First-principles data

DFT-PBEsol gives tetragonal MgLa2Zn3Al4 (P-4m2) (remark: without LO-TO splitting) a highest phonon wavenumber at q = 0 (without LO–TO splitting) of 335 1/cm. DFT-PBEsol gives tetragonal GaAl2PAs2 (I-4m2) (+2% uniaxial deformation along [001]) (remark: without LO-TO splitting) a highest phonon wavenumber at q = 0 (without LO–TO splitting) of 413 1/cm.